DFT results

Q: What does rev-vdW-DF2 give for the band of the symmetric N-H stretch of NH2 bonded to Hf and Si (one mode per cell) at the reacting site after the step N-H* + HfCl4 → N-HfCl3* + HCl on Si(100)-(2×1) with coadsorbed NH2 and H (one pair per dimer, all NH2 along one edge of the dimer row) (1.2 nm² per periodic cell) (remark: the product may have lower forms)?
A: The mean length of the stretching bonds is 1.030 Å.